With PBEsol, we obtain for antipolar orthorhombic (Pbca) Hf0.5Zr0.5O2 with Gd on 6.25% of the cation sites and compensating vacancies on 1.56% of the O sites (clamped to the polar phase's (111) plane at +1% biaxial strain, in its own lowest orientation, one quasi-random Hf15Zr15Gd2O63 cell) (remark: not checked against measurements) a shortest edge length of the pseudo-cubic unit cell of 5.054 Å, an intermediate pseudocubic lattice constant of 5.108 Å and a longest pseudocubic lattice parameter of 5.268 Å.